DFT results

We ran r²SCAN+rVV10 on the band of the Si-O stretch of OH bonded to Si (mixed with the motion of the slab's own bonds; 2 modes per cell) at the reacting site after the step O-H* + O-SiMe2(NMe2)* → (O)2SiMe2* + HNMe2 (earlier: SiMe2(NMe2)2 binds at O-H and loses NMe2 as HNMe2) on a-SiO2 surface at a coverage of 4.1 OH/nm² (cell area 1.5 nm²) (remark: one small patch, and a learned potential made the glass; the product may have lower forms) and found that its mean length of the stretching bonds is 1.611 Å, its Cartesian force constant between the bond's two atoms (along the bond) is 29.6 eV/Å² and its share of the named motion in the band is 54 %. We ran r²SCAN+rVV10 on the band of the C-Si stretch of SiH2 bonded to C and Cl (mixed with the skeletal bend at C bonded to four Si; one mode per cell) at the reacting site after the step SiH2Cl2(g) → SiH2Cl* + Cl* (at the two atoms of one dimer (bare Si and bare C)) on otherwise H-covered Si(001)-2×1 (2.4 nm² cell) (remark: the product may have lower forms) and found that its mean length of the stretching bonds is 1.888 Å, its Cartesian force constant between the bond's two atoms (along the bond) is 11.5 eV/Å² and its share of the named motion in the band is 57 %.